{"formula": "H transfer from adsorbed HN(CH₃)₂ to the Si/Ti-terminated C54-TiSi₂(131) surface (unit cell with a < b < c) to give N(CH₃)₂* and H*", "xc": "r²SCAN+rVV10//rev-vdW-DF2", "remark": "not checked against measurements", "ΔEr (each adsorbed species calculated separately) [eV]": 0.36}
{"formula": "YSi", "sg": "Cmcm", "case": "Y vacancy", "xc": "PBEsol + defect scattering theory", "remark": "not checked against measurements", "direction-averaged residual resistivity per atomic percent in the dilute limit [μΩ cm per at.%]": 54.3}
{"formula": "amorphous HfO₂ film surface with an areal OH density of 6.7/nm²", "case": "reaction Ru(tmm)(CO)3 → Ru(tmm)(CO)2* + CO (Ru(tmm)(CO)3 = tricarbonyl(trimethylenemethane)ruthenium) at a full inhibitor layer of acetylacetone (enol) (bound by Hacac + OH* → C5H7O2* + H2O; 3.3 per nm²), 1.19 nm² supercell, gas pressure 10 Pa", "xc": "transition-state theory on r²SCAN+rVV10", "remark": "not checked against measurements; from a constrained structure, not a true saddle; one patch of a glass that a learned potential made; with estimated vibrations", "log10 of the prefactor of the reaction from the adsorbed state in s⁻¹ at 250 °C": 13.2, "base-10 logarithm of the unimolecular rate constant from the adsorbed state in s⁻¹ at 250 °C": -26.6}
{"formula": "CH₂NC(a) → CHNC(a) + H(a) on the Rh(111) facet", "xc": "rev-vdW-DF2", "remark": "this method missed its lab check", "energy barrier for the surface reaction from the adsorbed initial state [eV]": 0.70}
{"formula": "reaction cyclo[C(CH3)(NCH3)N(CH3)Si]* → SiN(C(CH3)(NCH3))(CH3)* on Ru(10-11)", "xc": "optB88-vdW//rev-vdW-DF2", "remark": "the same calculation in rev-vdW-DF2 missed its lab check; a pose with a barely broken bond is lower; DFT didn't follow the whole path", "energy barrier for the surface reaction from the adsorbed initial state [eV]": 0.56}
{"formula": "iridium", "sg": "Fm3̄m, #225", "case": "unsupported (111) film with a thickness of 1.11 nm, made, thickness: 5 atomic layers, adsorbate: N (ordered, top side only), coverage: 7.8 atoms/nm²", "xc": "r2SCAN", "remark": "this method missed its lab check on elements' work functions; the adsorbed layer is unstable against desorbing as molecules", "work function Φ averaged over both faces [eV]": 5.90}
{"formula": "V_O defect in the interface region of a-Al₂O₃ on a-In₃GaZn₂O₈", "case": "1.3 Å into the amorphous Al2O3 from interface 1, total charge +2, reaction: H in the O vacancy + H on a nearby anion → the vacancy + H2", "xc": "r2SCAN", "remark": "one path at one site in one model; an end point may not be fully relaxed; may include a change elsewhere in the stack; the path dips below its start; not checked against measurements", "Ea (forward) [eV]": 0.02, "energy difference between final and initial states, E_f − Ei [eV]": -0.37}
{"formula": "baddeleyite (zirconia)", "case": "F–F complex (Fᵢ–F_O), lowest-energy configuration for each charge state", "xc": "DD-r²SCAN", "remark": "the supercell may bias an open shell's anisotropy; not checked against measurements", "∂E^f/∂ε_biax, (001) plane, tensile ε > 0, q = +1, EF = VBM [meV/%]": 52, "formation energy strain slope, uniaxial tension ∥ [100], q = +1, EF − E_VBM = 0 [meV/%]": 28}